Mg15Fe (space group P-6m2) | r²SCAN | per-atom electron population of the occupied Fe(3d) states 6.7 | Fe 3d-band center vs. E_F (occupied states) -2.95 eV
LaAu₂Zn₅ intermetallic (space group Immm) | r²SCAN | EFG tensor eigenvalue V_zz for La 11.8 ×10²¹ V/m² | EFG asymmetry parameter η at the La site 0.67 | absolute value of eQV_zz/h at the lanthanum nucleus 58.9 MHz | La NQR frequency ν_NQR (highest line) 12.0 MHz